DFT results

r2SCAN meta-GGA predicts that Ga-on-Al substitutional defect near the amorphous Al₂O₃/amorphous InGaZnO₄ heterointerface (0.4 Å from interface 2 in a-Al₂O₃, coordinated by 4 O) (remark: one site in one model; shallow levels aren't counted) has a stable charge state across the a-InGaZnO₄ band gap of 0.00 e.